| Formula | Space group | Case | Theory | Remark | Result |
|---|---|---|---|---|---|
| Co2Pt3 | R-3m | - | r2SCAN | - | modulus of elasticity in shear 99 GPa; elastic modulus 260 GPa |
| Nb5O15Sr4 | C2/m, #12 | - | r2SCAN+rVV10 | - | mean atomic volume 13.3 Å3/atom |
| La24InTi7O48 | P1 | - | HSE06 | the magnetic order is undecided | magnetic moment 0.01 μB per atom |
| LaPd2Ge3 | I4/mmm | - | r2SCAN | - | mean atomic volume 19.8 Å3/atom |
| ZnV2O6 | Pbcn | - | r2SCAN+U | - | ΔHf -2.20 eV atom⁻¹ |
| wolframite-type O4WZn(010) surface | - | - | r2SCAN+U+rVV10 | - | surface energy σ 0.70 J/m^2 |
| Cu2GeMgS2Se2 | C2, #5 | - | r2SCAN | - | ΔHf -0.65 eV atom⁻¹ |
| CuHg2Te3(110) surface | Imm2, #44 | - | r2SCAN+rVV10 | - | surface energy σ 0.43 J/m^2 |
| I5Nd3Se2 | Pnma, #62 | - | r2SCAN+rVV10 | - | theoretical density 6.06 g/cm3; energy above the lowest-energy combination of other phases 30 meV per atom |
| RbSnTe2 | I4/mcm, #140 | - | r2SCAN | - | ΔHf -0.67 eV atom⁻¹ |
| BrHRb2S | P21/m, #11 | - | G0W0 from r2SCAN (with r2SCAN's spin-orbit coupling added) | - | calculated lowest direct energy gap at the G0W0 level including spin–orbit interaction 6.17 eV; calculated ΔEg (direct minus fundamental, SOC-corrected G0W0) 0.00 eV |
| C2V5 | C2/c, #15 | interstitial Cl atom (Cl(i)) | r2SCAN | with one C atom pushed out of its site, with the framework broken | binding energy of a single interstitial Cl atom -1.27 eV |